Calculations on the reaction [C3H7O]* + Mo(CO)6 → [C3H7O]Mo(CO)5* + CO at a full inhibitor layer of isopropanol (bound by iPrOH → C3H7O* + ½ H2; 4.0 per nm²) on bare W(110) (1.48 nm² cell) with rev-vdW-DF2//r2SCAN+rVV10 (remark: not checked against measurements; from a constrained structure, not a true saddle; the top may be a constrained point on the way into the layer) yield an apparent barrier (transition state vs. separated reactants) of 1.70 eV. With r2SCAN+rVV10, we obtain for the reaction [C4H11N]* + MoO2Cl2 → [C4H11N]·MoO2Cl2 at a full inhibitor layer of butylamine (bound by BuNH2 → C4H11N*; 1.7 per nm²), less one molecule per cell, on amorphous Si3N4, surface groups: 4.3 NH2/nm² + 4.3 NH/nm² (1.16 nm² cell) (remark: not checked against measurements; its edge-sharing tetrahedra may be unusually reactive; one patch of a glass that a learned potential made; the reference layer relaxed to a lower form; the slab has a lower form) an apparent barrier (transition state vs. separated reactants) of 0.35 eV, a surface reaction barrier starting from the adsorbed state of 2.04 eV, an adsorbed-product state energy with respect to the isolated reactants of -0.22 eV and an energy of the separated products relative to the separated reactants of 0.75 eV. Calculations on the reaction RuCp2 → C10H9Ru* + H* (by C-H scission, on the surface's metal atoms; RuCp2 = bis(cyclopentadienyl)ruthenium) at a full inhibitor layer of butanethiol (bound by BuSH → C4H9S* + ½ H2; 5.6 per nm²), less one molecule per cell, on bare TiN(100) (1.78 nm² cell) with optB88-vdW//r2SCAN+rVV10 (remark: not checked against measurements; from a constrained structure, not a true saddle; the reference layer relaxed to a lower form) yield an apparent barrier (transition state vs. separated reactants) of 3.61 eV, a surface reaction barrier starting from the adsorbed state of 4.27 eV and a ΔETS, inhibited minus uninhibited surface, each at its best site of 2.93 eV. With ωB97M-V//r2SCAN+rVV10, we obtain for the reaction SiHCl3 → SiHCl2* + Cl* on amorphous Al2O3 surface with an OH density of 7.2 nm⁻² (1.11 nm² cell) (remark: r2SCAN+rVV10 missed its lab check on barriers; one patch of a glass that a learned potential made; other bonds change too; the slab has a lower form) an apparent barrier (transition state vs. separated reactants) of -0.98 eV. Calculations on the reaction [C2H3O2]* + Ru(dmbd)(CO)3 → [C2H3O2]Ru(dmbd)(CO)2* + CO (Ru(dmbd)(CO)3 = tricarbonyl(2,3-dimethylbutadiene)ruthenium) at a full inhibitor layer of acetic acid (bound by AcOH + OH* → C2H3O2* + H2O; 0.7 per nm²) on methylated amorphous SiO2 (a model of SiOCH), with 2.8 Si-CH3 and 1.4 OH per nm² (1.45 nm² cell) with r2SCAN+rVV10 (remark: not checked against measurements; from a constrained structure, not a true saddle; one patch of a glass that a learned potential made; the slab may have a lower form) yield an apparent barrier (transition state vs. separated reactants) of 1.31 eV and a surface reaction barrier starting from the adsorbed state of 1.90 eV. Calculations on the reaction O-H* + Ru(tmm)(CO)3 → O-Ru(CO)3(tmm·H)* (Ru(tmm)(CO)3 = tricarbonyl(trimethylenemethane)ruthenium) at a full inhibitor layer of acetylacetone (enol) (bound by Hacac + OH* → C5H7O2* + H2O; 3.3 per nm²) on amorphous HfO2 surface with an OH density of 6.7 nm⁻² (1.19 nm² cell) with HSE06-D3(BJ)//r2SCAN+rVV10 (remark: not checked against measurements; a higher saddle may lie on the way; a surface atom is drawn up, over an unknown barrier; an unconfirmed saddle; one patch of a glass that a learned potential made) yield an apparent barrier (transition state vs. separated reactants) of 2.57 eV, a surface reaction barrier starting from the adsorbed state of 3.15 eV and a ΔETS, inhibited minus uninhibited surface, each at its best site of 2.18 eV. With optB88-vdW//r2SCAN+rVV10, we obtain for the reaction SiH3(NiPr2) → SiH2(NiPr2)* + H* (SiH3(NiPr2) = (diisopropylamino)silane) at a full inhibitor layer of aniline (bound by aniline → C6H6N* + ½ H2; 1.9 per nm²) on bare Ru(0001) (1.57 nm² cell) (remark: not checked against measurements) an apparent barrier (transition state vs. separated reactants) of -2.69 eV and an adsorbed-product state energy with respect to the isolated reactants of -2.83 eV. With rev-vdW-DF2//r2SCAN+rVV10, we obtain for the reaction SiCl3CH3(g) → SiCl2CH3* + Cl* (dissociative adsorption) at two neighbouring top atoms (bare Si and bare Si) on otherwise hydrogen-covered 4H-SiC(0001) (0.98 nm² cell) (remark: r2SCAN+rVV10 missed its lab check on barriers; a spin crossing wasn't calculated; its electronic state is in doubt) an apparent activation energy (TS relative to the separated reactants) of -0.35 eV. Calculations on the reaction Mo(cht)(CO)3 → Mo(cht)(CO)2* + CO* (Mo(cht)(CO)3 = tricarbonyl(cycloheptatriene)molybdenum) at a full inhibitor layer of butanethiol (bound by BuSH → C4H9S* + ½ H2; 5.9 per nm²), less one molecule per cell, on clean Mo(110) surface (1.54 nm² cell) with optB88-vdW//r2SCAN+rVV10 (remark: not checked against measurements; a higher saddle may lie on the way; from a constrained structure, not a true saddle; other bonds change too; the inhibitors move aside, over an unknown barrier; the top may be a constrained point on the way into the layer) yield an apparent barrier (transition state vs. separated reactants) of 1.81 eV and a ΔETS, inhibited minus uninhibited surface, each at its best site of 6.46 eV.